Simulation summary

| compound | symmetry | functional | remark | result |
|---|---|---|---|---|
| Li2CdSnTe3Se | Cm | HISS | - | hole mass (harmonic mean over directions) 0.420 m_e; highest zone-centre vibration of the computed cell 349.2 cm⁻¹; energy of mixing from Li2CdSnTe4 and Li2CdSnSe4 in the I-42m structure 5.109 meV/atom |
| kesterite-type Li2CuPS4 | - | PBEsol | - | hole mass (harmonic mean over directions) 1.145 m_e; shear modulus (Hill average) 19.43 GPa; Young's modulus (Hill average) 51.41 GPa; elastic constant C11 68.71 GPa; elastic constant C12 33.17 GPa |
| Cd5HgZn2Te8 | P3m1 | r2SCAN | - | hole mass (harmonic mean over directions) 0.231 m_e |
| GaBiSe | P2_1/m, no. 11 | v2-sregTM | - | hole mass (harmonic mean over directions) 0.127 m_e |
| TaNb2Te6H3 | Cm | r2SCAN+D3(BJ) | doubtful | hole mass (harmonic mean over directions) 0.451 m_e |
| Al3PAsSb | C222, no. 21 | r2SCAN | - | hole mass (harmonic mean over directions) 0.275 m_e |
| SrCaCdI6 | P312, no. 149 | mBEEF | - | hole mass (harmonic mean over directions) 0.998 m_e |
| ordered PbZnSe1.5Te0.5 | R3m, no. 160 | mTASK | - | hole mass (harmonic mean over directions) 0.615 m_e |
| RbCaH2F | P4/mmm, no. 123 | r2SCAN | - | hole mass (harmonic mean over directions) 0.910 m_e |
| strontium carbonate | Imm2, no. 44 | r2SCAN | doubtful | hole mass (harmonic mean over directions) 3.802 m_e |
| ordered P2Se0.5S0.5 | P-1, no. 2 | r2SCAN+D3(BJ) | - | hole mass (harmonic mean over directions) 0.593 m_e; highest zone-centre vibration of the computed cell 513.3 cm⁻¹; energy of mixing from P2Se and P2S in the C2/m structure -1.613 meV/atom |
| CsKMnF2Cl4 | I-4m2, no. 119 | r2SCAN | doubtful | hole mass (harmonic mean over directions) 1.467 m_e |
| magnesium metagermanate | R32, no. 155 | r2SCAN+D3(BJ)-ATM | doubtful | hole mass (harmonic mean over directions) 2.585 m_e |
| MgBeZn2S4 | P3m1, no. 156 | PBEsol | - | hole mass (harmonic mean over directions) 0.569 m_e; shear modulus (Hill average) 30.04 GPa; Young's modulus (Hill average) 79.46 GPa; elastic constant C11 114.8 GPa; elastic constant C12 54.42 GPa |
| K2NaNbO4 | I-4, no. 82 | PBEsol | doubtful | hole mass (harmonic mean over directions) 4.309 m_e |
| SrMgO2 | P4/nmm, no. 129 | r2SCAN-L | doubtful | hole mass (harmonic mean over directions) 1.511 m_e |